DFT results

According to transition-state theory on optB88-vdW//r2SCAN+rVV10, imidazole adsorbed on clean (0001) facet of Ru (1.01 nm² supercell, gas pressure 10 Pa) (remark: not checked against measurements) has a log10 of the equilibrium site occupancy (fraction of sites) by the intact molecule at 250 °C, neglecting reactions of -0.1.
At the transition-state theory on r2SCAN+rVV10 level, the reaction Ru(EtCp)(NC4H4) → C11H12NRu* + H* (by C-H scission, on the surface's metal atoms; Ru(EtCp)(NC4H4) = (ethylcyclopentadienyl)(pyrrolyl)ruthenium) at a full inhibitor layer of aniline (bound by aniline → C6H6N* + ½ H2; 4.5 per nm²), less one molecule per cell, on bare (100) face of TiN (1.78 nm² supercell, gas pressure 10 Pa) (remark: not checked against measurements; assumes that the H is carried off; other bonds change too; with estimated vibrations) shows a log10 of the net rate per site in s⁻¹ at 150 °C, ignoring competing reactions of -5.7, a log10 of the net rate per site in s⁻¹ at 250 °C, ignoring competing reactions of -4.8 and a log10 of the net rate per site in s⁻¹ at 350 °C, ignoring competing reactions of -4.2.
At the RPBE//r2SCAN+rVV10 level, the reaction SiMe2Cl2 → C2H5Cl2Si* + H* (by C-H scission; SiMe2Cl2 = dichlorodimethylsilane) on clean (111) facet of Cu (supercell area of 0.88 nm²) (remark: r2SCAN+rVV10 missed its lab check on barriers) shows an activation energy Ea referenced to the adsorbed state of 1.91 eV and an energy of the transition state with respect to the separated reactants of 2.33 eV.
At the transition-state theory on r2SCAN+rVV10 level, HfCl4 adsorbed on a full inhibitor layer of acetone (bound by acetone → C3H5O* + ½ H2; 4.7 per nm²) on bare W(110) (1.48 nm² cell) (remark: not checked against measurements; the adsorbed precursor has a lower state, perhaps behind a barrier; with estimated vibrations) shows a common logarithm of k_des in s⁻¹ for the molecularly adsorbed species leaving intact at 150 °C of 12.3.
According to ωB97M-V//r2SCAN+rVV10, the reaction O-[C3H9Si]* + Hf(OiPr)4 → O-Hf(OiPr)3* + [C3H9Si]OiPr (Hf(OiPr)4 = tetraisopropoxohafnium) at a full inhibitor layer of (dimethylamino)trimethylsilane (bound by SiMe3(NMe2) + H* → SiC3H9* + C2H7N; 2.5 per nm²) on amorphous HfO2 with 6.7 OH per nm² (1.19 nm² cell) (remark: not checked against measurements; crowded by its periodic images; one patch of a glass that a learned potential made) has an activation energy Ea referenced to the adsorbed state of 1.09 eV.
According to r2SCAN+rVV10, (cyclopentadienyl)tris(dimethylamido)hafnium adsorbed on a full inhibitor layer of (dimethylamino)dimethyl(octyl)silane (bound by SiMe2(nOct)(NMe2) + H* → SiC10H23* + C2H7N; 2.8 per nm²) on amorphous SiO2 with 4.1 OH per nm² (1.45 nm² cell) (remark: not checked against measurements; one patch of a glass that a learned potential made; the slab has a lower form) has an adsorption energy for molecular (undissociated) adsorption, negative if favorable of -1.07 eV.
According to r2SCAN+rVV10, the reaction RuCpEt(CO)2 → Ru(C5H5)Et(CO)* + CO (RuCpEt(CO)2 = dicarbonyl(cyclopentadienyl)(ethyl)ruthenium) on wz-CoO(0001) with 5.7 bridging OH nm⁻², as a model of the native oxide on cobalt (supercell area of 1.40 nm²) (remark: this method missed its lab check on barriers; a higher saddle may lie on the way) has an activation energy Ea referenced to the adsorbed state of 1.75 eV and an energy of the transition state with respect to the separated reactants of 0.88 eV.
At the ωB97M-V//r2SCAN+rVV10 level, the reaction N-H* + Ru(PhEt)(Et-chd) → N-Ru(PhEt)(Et-chd·H)* (Ru(PhEt)(Et-chd) = (1-ethyl-1,4-cyclohexadiene)(ethylbenzene)ruthenium) on amorphous Si3N4 surface with 4.3 F atoms and 4.3 NH groups per nm² (supercell area of 1.16 nm²) (remark: r2SCAN+rVV10 missed its lab check on barriers; a lower path may exist; its edge-sharing tetrahedra may be unusually reactive; one patch of a glass that a learned potential made; the saddle may be that of another motion; the slab has a lower form) shows an energy of the transition state with respect to the separated reactants of 0.88 eV.